According to r²SCAN on r²SCAN+rVV10 geometries, a surface Zn atom (bonded to 5 O; 1.2 Å below the adsorbate-free surface's top heavy atom; one of 2 alike) beside reacted EtSH (split into C2H5S (on Zn) and H (on O)) on hydroxylated wurtzite ZnO(0001) (5.6 bridging OH/nm²) (coverage 0.92 per nm²) (remark: the slab has an unscreened polarization field; other products may be lower) has a Bader charge of Zn (ground state) of 1.33 e, a Bader charge of Zn (with the core hole, counting its charge) of 1.91 e and a range of the initial-state Zn 2p3/2 shifts over the like atoms (highest less lowest) of 0.11 eV.
At the r²SCAN on r²SCAN+rVV10 geometries level, a surface Zn atom (bonded to 3 O, and to O of the adsorbate; 1.8 Å below the adsorbate-free surface's top heavy atom) beside intact adsorbed dicobalt hexacarbonyl tert-butylacetylene on clean amorphous InGaZnO₄ surface (coverage 0.86 per nm²) (remark: one small patch, and a learned potential made the glass) shows a Bader charge of Zn (ground state) of 1.30 e and a Bader charge of Zn (with the core hole, counting its charge) of 1.89 e.